Simulation summary

When ScPO4 in Cmcm is calculated with r2SCAN, the frequency of the strongest IR mode between 770 and 1250 cm⁻¹ is 909 cm^-1, the IR intensity ratio I$_{max}$(770–1250 cm⁻¹)/I$_{total}$(full spectrum) is 22 %, the IR intensity of the strongest mode between 770 and 1250 cm⁻¹ is 1318 km/mol per formula unit and the summed intensity of all IR-active modes within 770–1250 cm⁻¹ per unit volume is 49.84 km/mol per Å³. We ran PBEsol on B2 Ca1 Hf1 O6 in R$\bar{3}$ (window: 770 1250) and found that its frequency of the strongest IR mode between 770 and 1250 cm⁻¹ is 1206 cm^-1, its IR intensity of the strongest mode between 770 and 1250 cm⁻¹ is 6403 km/mol per formula unit, its summed intensity of all IR-active modes within 770–1250 cm⁻¹ per unit volume is 58.02 km/mol per Å³ and its highest Γ-point phonon frequency without LO–TO splitting is 1232 cm^-1.